Formula  Space group  Functional  Colour CIELAB (L*)  Colour CIELAB (a*)  Colour CIELAB (b*)  Colour CIELAB (C*)
La6RuRhPt2  R3  DFT (r2SCAN)  75  1  0.00  1
YZrFe8B2  P6/mmm  DFT (r2SCAN)  80  2  2  3
Ir2AuZn8  Cmmm  DFT (r2SCAN)  80  0.00  10  10
CaPd2Zn3  Cmcm  DFT (r2SCAN)  82  1  5  5
La2PtGa3  Fmmm  DFT (r2SCAN)  71  1  2  3
HfPd8Ga2  C2/m  DFT (r2SCAN)  78  0.00  1  1
Ca2Au3Zn2  C2/m  DFT (r2SCAN)  86  0.00  3  3
Au2InSn  Pm  DFT (r2SCAN)  91  1  1  2
Zr2Pd4ZnAl  P-3m1  DFT (r2SCAN)  71  -6  -6  9
LaYCuAg  P4mm  DFT (r2SCAN)  73  9  -5  11
ScFe2C2  Fddd  DFT (r2SCAN)  76  -2  3  4
La2HfRh4As3  P-4m2  DFT (r2SCAN)  73  4  -2  5
Sc2Ir5SiB2  P4/mbm  DFT (r2SCAN)  75  -3  0.00  3
VMoP2  Imm2  DFT (r2SCAN)  77  -2  8  9
Rh7In  Fm-3m  DFT (r2SCAN)  91  0.00  7  7
Sr5AuZn2  I4/mcm  DFT (r2SCAN)  85  -3  3  5
Pd3Tl2S2  R-3m  DFT (r2SCAN)  68  9  1  9
Y2Pt3InGa4  P-4m2  DFT (r2SCAN)  76  2  6  7
Ba2Hg3Sn  Cm  DFT (r2SCAN)  78  3  1  3
Ca3Ni7Al2  R-3m  DFT (r2SCAN)  81  0.00  10  10
SrAg2Zn2  I4/mmm  DFT (r2SCAN)  91  -1  1  2
Ca3Rh4Ge4  I-43m  DFT (r2SCAN)  72  2  -3  3
Sr2Ag3Zn4Ga  P-4m2  DFT (r2SCAN)  91  -3  4  5
La5Sn11  Immm  DFT (r2SCAN)  80  -1  1  1
La2Ni4AsP3  P-4m2  DFT (r2SCAN)  73  0.00  0.00  1
NbMnSi  P4/nmm  DFT (r2SCAN)  78  -1  4  4
CeFe4Al8  I4/mmm  DFT (r2SCAN)  78  1  3  3
NdFe2Ge2  I4/mmm  DFT (r2SCAN)  73  0.00  5  5
BaCa2Ag2In2  R-3m  DFT (r2SCAN)  82  -2  21  21
MnCoRhGe  F-43m  DFT (r2SCAN)  74  -6  -4  7
CuAgAu3  C2/m  DFT (r2SCAN)  85  2  11  11
Ti2Pd3Au6  C2/m  DFT (r2SCAN)  80  0.00  -6  6